DFT results

Crystal	Symmetry	Case	Theory	Remark	Surface formation energy [J/m2]
Rh2Ge	Pnma	(100) surface, 10.8 Å film	r2SCAN	-	1.9
tetragonal Ta3Ge2(100) slab	#127	slab thickness = 10.2 Å	HSE03	doubtful: it includes the strain energy of another functional's geometry	2.2
orthorhombic Rh4Ni(001) slab	#71	slab thickness = 13.2 Å	r2SCAN	-	2.6
monoclinic RbCuTe3(001) slab	#15	slab thickness = 3.8 Å	PET-OMAD-S (machine-learned potential)	-	0.3
monoclinic AuSn3Sb(100) slab	#14	slab thickness = 9.6 Å	HSE06	doubtful: it includes the strain energy of another functional's geometry	0.3
tetragonal HfVGe(100) slab	#129	slab thickness = 14.6 Å	r2SCAN	-	2.6
orthorhombic Ca2MgO3(001) slab	#71	slab thickness = 19.5 Å	r2SCAN+D4	-	1.7
CrB-type HfAl(110) slab	#63	slab thickness = 9.3 Å	PBEsol	-	2.3
rhombohedral MgLaSc2Pd4(11-20) slab	#166	slab thickness = 6.8 Å	HSE06	doubtful: it includes the strain energy of another functional's geometry	1.1
tetragonal HfZrAg2(110) slab	#99	slab thickness = 12.1 Å	HSE06	doubtful: it includes the strain energy of another functional's geometry	1.7
alpha-Cu3V2O8(001) slab	#2	slab thickness = 18.2 Å	r2SCAN	-	0.6
tetragonal Fe2Al(001) slab	#141	slab thickness = 5.6 Å	LDA	doubtful: it includes the strain energy of another functional's geometry	2.1
orthorhombic TaMoSi(010) slab	#46	slab thickness = 9.0 Å	PET-OMat-S (machine-learned potential)	-	2.8
CoAuSn4	P4/mmm	(101) surface, 14.8 Å film	HSE06	doubtful: it includes the strain energy of another functional's geometry	0.5
Pb2O3	P21/c	(001) surface, 7.2 Å film	PBEsol	-	0.7
tetragonal FeAlGe(001) slab	#129	slab thickness = 10.9 Å	AM05	doubtful: it includes the strain energy of another functional's geometry	1.5